Computed values

According to RPBE ΔSCF on r²SCAN+rVV10 geometries, a surface Ir atom (bonded to 9 Ir, and to Cl of the adsorbate; 0.1 Å above the adsorbate-free surface's top heavy atom; one of 4 alike) beside intact adsorbed SnCl4 on clean Ir(111) (coverage 0.98 per nm²) (remark: its lab check passed, but had no case like this; partly dissociated, with a bond stretched by over 18%; at best metastable, as a reacted form is lower) has a core-level Ir 4f7/2 binding energy (from the Fermi level, calibrated to one measured line) of 60.65 eV and a core-level Ir 4f7/2 binding-energy shift (relative to the substrate's own line) of -0.16 eV.